DFT results

Calculations on Al$_2$IrMg in P4$_2$/mnm with DFT (PBE) yield a magnetic moment of 0.00 μB per atom.